When hexagonal tungsten disulfide (0001) on cubic rubidium auride (110) is calculated with r²SCAN+rVV10, the ideal work of separation (W_sep) is 0.396 J m⁻², the minimum atom–atom distance between film and substrate is 3.28 Å and the interfacial dipole energy is 0.816 eV.
We ran r²SCAN+rVV10 with HSE06 band edges on the barium(110)/Li-ended lithium aluminate (101) (γ-LiAlO2 structure) interface and found that its n-type barrier height is 0.793 eV.
We ran r²SCAN+rVV10 on cubic iron rhodium (100) on tetragonal iron platinum (001) and found that its ideal work of separation (W_sep) is 4.09 J m⁻², its minimum atom–atom distance between film and substrate is 2.30 Å and its contact potential across the interface is -0.555 eV.
We ran r²SCAN+rVV10 on Pm-3m ScAl3(100) on Immm V3B4(110) and found that its ideal work of separation (W_sep) is 3.19 J m⁻², its minimum atom–atom distance between film and substrate is 2.12 Å and its contact potential across the interface is -0.395 eV.